Computed values

* pre-reaction complex for the gas-phase abstraction reaction TiI4 + SiCl3 → TiI3 + SiCl3I, spin doublet: ωB97M-V//ωB97X-D3(BJ) (remark: not checked against measurements) enthalpy at 298 K relative to the separated reactants -34.7 kJ/mol